First-principles data

Calculations on a nearest-neighbor Ta_Hf–In_Hf pair in monoclinic hafnium oxide with HSE06 yield a total spin moment for q = +1 of 1 μ_B, a total spin moment for q = 0 of 0 μ_B, a total spin moment for q = -1 of 1 μ_B and a total spin moment for q = -2 of 2 μ_B.
With HSE06, we obtain for In vacancy in InGaZnO4 (space group P2/m) (an ordered alloy) a total spin moment for q = -2 of 1 μ_B and a total spin moment for q = -3 of 0 μ_B.
Calculations on a V_Al center in sapphire (alumina) with HSE06 (remark: v_Al(+2) can rearrange into a lower defect; the host may rearrange around v_Al(+2); v_Al can rearrange into a lower defect) yield a total spin moment for q = +2 of 3 μ_B.
Calculations on Cu on Ga's site next to Ga on As's site in zinc-blende GaAs (space group F-43m) with HSE06 (remark: Cu_Ga–Ga_As can rearrange into a lower defect; another spin is within 0.1 eV) yield a total spin moment for q = 0 of 0 μ_B.
With HSE06, we obtain for a nearest-neighbor Si_Ga–Ge_Ga pair in β-gallium oxide (space group C2/m, monoclinic) a total spin moment for q = +2 of 0 μ_B.
Calculations on O on C's site next to interstitial O in 4H-SiC (space group P63mc) with HSE06 yield a total spin moment for q = +2 of 0 μ_B and a total spin moment for q = 0 of 0 μ_B.
With HSE06, we obtain for a V_Sc center in bixbyite scandium oxide (remark: the host may rearrange around v_Sc(+2); a lower state of v_Sc(+2) may be missing; another spin is within 0.1 eV) a total spin moment for q = +2 of 1 μ_B.
With HSE06, we obtain for Sr on La's site next to a vacancy of Al in rhombohedral LaAlO3 (space group R-3c) (remark: the host may rearrange around Sr_La–v_Al(0)) a total spin moment for q = 0 of 0 μ_B.